Simulation summary

MgPdAuSn [F-43m] was studied in DFT-r2SCAN, where its average atomic basin volume of magnesium from Bader analysis equals 5.7 Å³, its average atomic basin volume of palladium from Bader analysis equals 21.6 Å³, its average atomic basin volume of gold from Bader analysis equals 24.9 Å³ and its average atomic basin volume of tin from Bader analysis equals 19.2 Å³.
SnSi2Se6 [C2/c] was studied in r2SCAN+rVV10, where its average atomic basin volume of tin from Bader analysis equals 21.0 Å³, its average atomic basin volume of silicon from Bader analysis equals 8.6 Å³ and its average atomic basin volume of selenium from Bader analysis equals 34.3 Å³.
Within DFT-r2SCAN, Lu3Ru [Pnma] is found to have an average atomic basin volume of lutetium from Bader analysis of 20.8 Å³ and an average atomic basin volume of ruthenium from Bader analysis of 34.6 Å³.
Within DFT-r2SCAN, monoclinic TiSn2V2S6 [C2/m, #12] is found to have an average atomic basin volume of titanium from Bader analysis of 8.8 Å³, an average atomic basin volume of tin from Bader analysis of 26.9 Å³, an average atomic basin volume of vanadium from Bader analysis of 9.7 Å³ and an average atomic basin volume of sulfur from Bader analysis of 24.6 Å³.
hexagonal Ti2RhPtAl2 [P-6m2, #187] was studied in DFT-r2SCAN, where its average atomic basin volume of titanium from Bader analysis equals 10.5 Å³, its average atomic basin volume of rhodium from Bader analysis equals 25.6 Å³, its average atomic basin volume of platinum from Bader analysis equals 28.3 Å³ and its average atomic basin volume of aluminum from Bader analysis equals 7.5 Å³.
Within r2SCAN+U, AgCuVO4 [I-4] is found to have an average atomic basin volume of silver from Bader analysis of 19.1 Å³, an average atomic basin volume of copper from Bader analysis of 10.9 Å³, an average atomic basin volume of vanadium from Bader analysis of 7.2 Å³ and an average atomic basin volume of oxygen from Bader analysis of 14.7 Å³.
Within DFT-r2SCAN, cubic Dy2(CO3)3 [I213, #199] is found to have an average atomic basin volume of dysprosium from Bader analysis of 13.4 Å³, an average atomic basin volume of carbon from Bader analysis of 3.3 Å³ and an average atomic basin volume of oxygen from Bader analysis of 15.0 Å³.
Within DFT-r2SCAN, Sr2CeRhO6 [P21/c] is found to have an average atomic basin volume of strontium from Bader analysis of 16.6 Å³, an average atomic basin volume of cerium from Bader analysis of 15.0 Å³, an average atomic basin volume of rhodium from Bader analysis of 10.8 Å³ and an average atomic basin volume of oxygen from Bader analysis of 13.5 Å³.
Within DFT-r2SCAN, tetragonal Ba2Au3Zn4Ga [P-4m2, #115] is found to have an average atomic basin volume of barium from Bader analysis of 25.9 Å³, an average atomic basin volume of gold from Bader analysis of 28.0 Å³, an average atomic basin volume of zinc from Bader analysis of 16.9 Å³ and an average atomic basin volume of gallium from Bader analysis of 21.4 Å³.
orthorhombic Y2NiSn6 [Cmmm, #65] was studied in DFT-r2SCAN, where its average atomic basin volume of yttrium from Bader analysis equals 17.2 Å³, its average atomic basin volume of nickel from Bader analysis equals 15.0 Å³ and its average atomic basin volume of tin from Bader analysis equals 28.1 Å³.
orthorhombic AgBiZnO4 [Imma, #74] was studied in DFT-r2SCAN, where its average atomic basin volume of silver from Bader analysis equals 20.0 Å³, its average atomic basin volume of bismuth from Bader analysis equals 13.6 Å³, its average atomic basin volume of zinc from Bader analysis equals 9.5 Å³ and its average atomic basin volume of oxygen from Bader analysis equals 13.3 Å³.
Within r2SCAN+rVV10, orthorhombic Rb2BaInAs2 [Pmc21, #26] is found to have an average atomic basin volume of rubidium from Bader analysis of 30.1 Å³, an average atomic basin volume of barium from Bader analysis of 29.2 Å³, an average atomic basin volume of indium from Bader analysis of 30.1 Å³ and an average atomic basin volume of arsenic from Bader analysis of 41.8 Å³.
tetragonal WPd12Zn3 [P4/mmm, #123] was studied in DFT-r2SCAN, where its average atomic basin volume of tungsten from Bader analysis equals 13.5 Å³, its average atomic basin volume of palladium from Bader analysis equals 15.5 Å³ and its average atomic basin volume of zinc from Bader analysis equals 11.4 Å³.
Within DFT-r2SCAN, tetragonal BaRhIrB2 [I-4m2, #119] is found to have an average atomic basin volume of barium from Bader analysis of 26.4 Å³, an average atomic basin volume of rhodium from Bader analysis of 17.4 Å³, an average atomic basin volume of iridium from Bader analysis of 20.2 Å³ and an average atomic basin volume of boron from Bader analysis of 12.1 Å³.
tetragonal Mg3Ag7In2 [I4/mmm, #139] was studied in DFT-r2SCAN, where its average atomic basin volume of magnesium from Bader analysis equals 6.3 Å³, its average atomic basin volume of silver from Bader analysis equals 22.7 Å³ and its average atomic basin volume of indium from Bader analysis equals 21.2 Å³.
Within DFT-r2SCAN, α-ThSi2-type LaSi2 is found to have an average atomic basin volume of lanthanum from Bader analysis of 22.4 Å³ and an average atomic basin volume of silicon from Bader analysis of 21.6 Å³.
Within r2SCAN+rVV10, triclinic C14H16O [P-1, #2] is found to have an average atomic basin volume of carbon from Bader analysis of 9.2 Å³, an average atomic basin volume of hydrogen from Bader analysis of 6.6 Å³ and an average atomic basin volume of oxygen from Bader analysis of 16.5 Å³.
Within DFT-r2SCAN, YCuSnSe3 [Cmcm] is found to have an average atomic basin volume of yttrium from Bader analysis of 14.9 Å³, an average atomic basin volume of copper from Bader analysis of 14.2 Å³, an average atomic basin volume of tin from Bader analysis of 23.5 Å³ and an average atomic basin volume of selenium from Bader analysis of 30.0 Å³.
orthorhombic BaMgAuZn2 [Imm2, #44] was studied in DFT-r2SCAN, where its average atomic basin volume of barium from Bader analysis equals 27.1 Å³, its average atomic basin volume of magnesium from Bader analysis equals 8.5 Å³, its average atomic basin volume of gold from Bader analysis equals 33.8 Å³ and its average atomic basin volume of zinc from Bader analysis equals 24.4 Å³.
Within DFT-r2SCAN, hexagonal Mn4InSnC2 [P-6m2, #187] is found to have an average atomic basin volume of manganese from Bader analysis of 10.4 Å³, an average atomic basin volume of indium from Bader analysis of 20.8 Å³, an average atomic basin volume of tin from Bader analysis of 22.4 Å³ and an average atomic basin volume of carbon from Bader analysis of 10.4 Å³.
YSnBi [Cmcm] was studied in r2SCAN+rVV10, where its average atomic basin volume of yttrium from Bader analysis equals 17.7 Å³, its average atomic basin volume of tin from Bader analysis equals 33.7 Å³ and its average atomic basin volume of bismuth from Bader analysis equals 32.1 Å³.
tetragonal TiRh4Zn3 [P4/mmm, #123] was studied in DFT-r2SCAN, where its average atomic basin volume of titanium from Bader analysis equals 8.8 Å³, its average atomic basin volume of rhodium from Bader analysis equals 16.8 Å³ and its average atomic basin volume of zinc from Bader analysis equals 10.7 Å³.
Within DFT-r2SCAN, monoclinic LaFeZn11 [C2/m, #12] is found to have an average atomic basin volume of lanthanum from Bader analysis of 21.7 Å³, an average atomic basin volume of iron from Bader analysis of 13.7 Å³ and an average atomic basin volume of zinc from Bader analysis of 15.2 Å³.
Within r2SCAN+rVV10, monoclinic C4H6N2O [C2/c, #15] is found to have an average atomic basin volume of carbon from Bader analysis of 9.2 Å³, an average atomic basin volume of hydrogen from Bader analysis of 5.0 Å³, an average atomic basin volume of oxygen from Bader analysis of 15.7 Å³ and an average atomic basin volume of nitrogen from Bader analysis of 15.1 Å³.